Calculated properties

r2SCAN+rVV10 on rev-vdW-DF2 geometries gives an ordered monolayer of the sulfonic acid C6H6O3S (R-SO3H → RSO3* + H*, R = phenyl, H* on a surface anion) on bare GaN(10-10) (2.43 molecules per nm², 2 per cell) (remark: this kind of calculation missed its lab check; such changes were mostly too negative) a change in work function on coating (the step in the vacuum level, with no band bending) of -0.56 eV.

RPBE on r2SCAN geometries predicts that interstitial Mn (Mnᵢ) in tantalum nitride in No. 189 (remark: not checked against measurements; may not be converged with the cell's size) has a solution energy (against bulk Mn) of 6.58 eV.

LAK on r2SCAN geometries gives an H atom (neighbours Ga at 1.63 Å (which has 4 O), In at 1.84 Å (4 O); nearest O at 2.34 and 2.35 Å) at an O vacancy with one H 3.1 Å away (charge 0; as H on metal; the missing O was bonded to 2 In and 2 Ga; the metals nearest to the vacant site are Zn at 2.2 Å, In at 2.2 Å, In at 2.3 Å, In at 2.5 Å and Ga at 3.6 Å) in In-Ga-Zn oxide (amorphous, 3:2:1 metal atomic ratio) (remark: not checked against measurements; a learned potential made the glass; it may ionize in a larger cell; this form is never the stable one in HSE06) an isotropic ¹H hyperfine coupling of 26.3 MHz, a principal ¹H hyperfine value (smallest in size) of 25.2 MHz, a principal ¹H hyperfine value (middle in size) of 25.7 MHz and a principal ¹H hyperfine value (largest in size) of 28.0 MHz.

HSE06 predicts that a defect pair of P on the Si site and Cl on the C site (P_Si–Cl_C) in 4H-silicon carbide (4H polytype, charge +1, spin 1/2, on the hexagonal site of C and the hexagonal site of Si, about Cs symmetry, nucleus: Si with 3 C at 1.83 Å and 1 Cl at 2.46 Å, with the most spin) has a net spin on the atom (in its Voronoi cell) of 0.304 electrons, a net s spin on the atom (in its PAW sphere) of 0.013 electrons, a net p spin on the atom (in its PAW sphere) of 0.128 electrons and a net d spin on the atom (in its PAW sphere) of 0.013 electrons.

r²SCAN predicts that an additional N atom in a-W₄N (one simulation cell, preferred (lowest-energy) site, with W at 2.03, 2.03, 2.04, 2.23, 2.31 Å, ZPE neglected) (remark: not checked against measurements; the glass itself settled at a site, which makes this unsure; a learned potential made the glass) has a solution energy at the most stable site (per atom, from N2 gas) of -1.11 eV.

r2SCAN-D4//ωB97X-D3(BJ) gives the gas-phase abstraction Ti(N(CH3)2)3Cp + CH3 → Ti(CH3NCH2)(N(CH3)2)2Cp + CH4 (remark: the same calculation in ωB97M-V missed its lab check on transition metals' reaction enthalpies) a reaction enthalpy at 298 K of -66.4 kJ/mol.

r2SCAN+rVV10 predicts that a polar Pca2_1 Hf₀.₅Zr₀.₅O₂(001) slab between the (110) faces of two tungsten electrodes shorted together (8 cation planes thick, ordered alloy, bcc W strained to fit the film, abrupt single-domain model, polarization counted from cubic fluorite, polarized from bottom to top, with one added H atom in the top electrode, one per 79 Å², neutral cell, planes counted from the interface that the polarization points away from) (remark: not checked against measurements) has a density of states at the Fermi level in cation plane 7 of 0.0075 per eV per cation and a density of states at the Fermi level in cation plane 8 of 0.19 per eV per cation.

PBEsol on r2SCAN geometries predicts that the recoil ejection of SiI from the surface of Si(111) with singly terminated top-layer atoms (7.8 per nm² carrying I instead of H, any others keeping H) (SiI recoiling as a unit along the outward normal, bound to the surface by 3 Si–Si bonds, its Si initially 2.45 Å below the uppermost atom, 1.15 nm² supercell at 0 K) (remark: the same calculation in r2SCAN missed its lab check on differences between elements' cohesive energies) has a frozen-atom removal energy (to take neutral SiI far away with every atom frozen) of 5.61 eV.

optB86b-vdW on r2SCAN geometries gives vacancy-mediated Mn diffusion in titanium diboride in No. 191 (replacing titanium, with a titanium-site vacancy as its partner) a magnetic moment of Mn (at the transition state) of 1.73 μB.

r²SCAN predicts that an O atom (bonded to 2 In and 1 Ga; 2.74 Å from the defect) at an O vacancy (charge +2; the missing O was bonded to 2 In and 1 Ga; nearest metals In at 2.2 Å, In at 2.2 Å, Ga at 2.9 Å, In at 3.1 Å and Ga at 3.2 Å) in amorphous In-Ga-O with In:Ga = 2:1 (remark: such values missed their lab check; a learned potential made the glass) has a quadrupole coupling C_Q of ¹⁷O of 5.22 MHz and a field-gradient asymmetry η of 0.55.

PBEsol predicts that amorphous Ru54Al36C10 (melt-quenched) (remark: a learned potential made the glass) has a shortest distance from C to the nearest C of 2.73 Å, a shortest distance from C to the nearest Al of 2.04 Å, a shortest distance from C to the nearest Ru of 1.89 Å, a shortest distance from Al to the nearest Al of 2.47 Å, a shortest distance from Al to the nearest Ru of 2.37 Å and a shortest distance from Ru to the nearest Ru of 2.39 Å.

HISS predicts that Ga_As near the Al₂O₃/In₀.₅Ga₀.₅As(001) heterointerface on the cation-terminated face (interface 1 (Al₂O₃ on the upper cation-terminated (001) face of In₀.₅Ga₀.₅As), 5.0 Å into In₀.₅Ga₀.₅As, bonded to 2 Ga + 2 In) (remark: one site in one model; the same calculation in HSE06 missed its lab check) has a transition level above valence band of In0.5Ga0.5As (0/-1) of 0.51 eV.

PBEsol on r2SCAN+rVV10 geometries gives a free-standing (011) film of 8 cation layers cut from polar orthorhombic (Pca21) HfO2 (polar axis c, with 2 × (OH⁻ added on the positive face and H⁺ added on the negative face) per 37 Å² cell) (remark: not checked against measurements; includes the effect of the field from its faces' net charge; the bare film is only metastable; it may have no barrier to the lower form; only metastable) an energy change from the bare film (per pair of charges put on the faces, taking up H2O, negative if favorable) of -1.650 eV.

r2SCAN+rVV10 gives CHF₃ on the bare tantalum (110) surface (non-dissociative adsorption, θ = 0.81 nm⁻²) a shortest bond from adsorbate F to surface Ta of 2.73 Å, a largest change in C-F bond length on adsorption of 0.031 Å and a largest change in C-H bond length on adsorption of 0.001 Å.

HSE06 predicts that a defect pair of an O vacancy defect and S on the O site (Vac_O–S_O) in beta-gallium oxide in No. 12 (3-fold Ga-coordinated O site (mean distance 1.91 Å) and 3-fold Ga-coordinated O site (mean distance 1.91 Å), total magnetic moment 0 μB for q = +2 and 1 μB for q = +1, metastable configuration for q = +2) (remark: one charge is never the lowest (negative U)) has a mass-weighted displacement ΔQ between the charge states (+2/+1) of 7.17 amu^½ Å and a largest displacement of an atom between the charge states (+2/+1) of 0.79 Å.

r2SCAN+rVV10 gives Ca on the Ga site (Ca_Ga) in zinc-blende gallium antimonide (remark: this charge state isn't settled) a distance from the Ca atom to its nearest neighbour, Sb (charge +1) of 2.97 Å and a displacement of the Ca atom from the lattice site (charge +1) of 1.32 Å.